Calculated properties

| formula | case | method | remark | result |
|---|---|---|---|---|
| a rearranged form of bare monoclinic HfO2(001), after adsorbing 5.7 HCl per nm² | 1.05 nm² cell | r²SCAN+rVV10 | a rebuilt layer, which a real surface needn't reach | mean Bader charge before modification of surface Hf bonded to 1 Cl of the added atoms 2.65 e; post-modification mean Bader charge of surface Hf bound to 1 added Cl 2.69 e; mean interatomic distance, prior to modification, along the Hf–O back bonds that stay intact, for surface Hf binding 1 added Cl 2.099 angstrom; mean bond distance from surface Hf carrying 1 added Cl to its back-bonded O neighbours, intact bonds, after modification 2.113 angstrom |
| gaseous Sn(CF3)⁻ | triplet, anion of: (trifluoromethyl)tin | ωB97X-D3(BJ) | - | Sn–C separation 2.306 angstrom |
| amorphous In-Ga-Zn-O (In:Ga:Zn = 2:1:1) | In atom (neighbours O at 2.09, 2.14, 2.16, 2.17, 2.25 and 2.30 Å; nearest metal Zn at 2.91 Å; 4.92 Å from the defect) at an O vacancy (charge +1; the missing O was bonded to 2 In and 1 Ga; nearest metals In at 2.0 Å, In at 2.1 Å, Ga at 2.8 Å, Zn at 3.7 Å and Ga at 3.8 Å) | r2SCAN | not checked against measurements; a learned potential made the glass; this method's Ga and In couplings were 30 to 70% too small in two measured radicals; the isotropic part lacks core polarization; this form is never the stable one in HSE06 | isotropic part of the ¹¹⁵In hyperfine tensor 22.5 MHz; weakest principal hyperfine coupling to the indium-115 nucleus 21.4 MHz; principal hyperfine parameter Aii of ¹¹⁵In (second largest in magnitude) 21.7 MHz; A_max(¹¹⁵In) (hyperfine principal value of largest magnitude) 24.3 MHz |
| Ag at the Σ9 (114)[1-10] symmetric tilt grain boundary in fcc Cu | substituting on the most compressed Cu site, one solute atom per 1.08 nm² | r2SCAN | this method missed its lab check | impurity segregation energy with respect to the substitutional position in bulk Cu (negative = attractive) 0.05 eV |
| amorphous In-Ga-Zn-O (In:Ga:Zn = 4:1:1) | Ga atom (bonded to 5 O at 1.87 to 2.06 Å), defect-free, quenched sample 1 | r²SCAN with semicore states | such values missed their lab check; a learned potential made the glass | ⁷¹Ga quadrupole coupling C_Q (eQV_zz/h) 13.3 MHz |
| bare Al(100) following fluorine adsorption, 6.3 × 10¹⁴ cm⁻² F added | 1.27 nm² cell | r²SCAN+rVV10 | a rebuilt layer, which a real surface needn't reach | r(F-Al), average bond length for added F atoms bonded to 2 Al 1.816 angstrom |
| CH3CH2OH(ad) → CH3CH2O(ad) + H(ad) on Cp/Ru(0001) (Cp precoverage 1.9 × 10¹⁴ cm⁻²) | 1.59 nm² cell | optB88-vdW//rev-vdW-DF2 | the same calculation in rev-vdW-DF2 missed its lab check on clean surfaces' barriers; the clean surface's cell may differ in width | change in apparent activation energy relative to the clean surface, both measured from the gas phase -0.07 eV |
| the gas-phase reaction Si(CF3)(OMe)3 → Si(CF3)(OMe)2 + OMe | - | ωB97M(2)//PBE0-D3(BJ) | not checked against measurements | bond dissociation enthalpy, ΔH_298 517.3 kJ mol⁻¹ |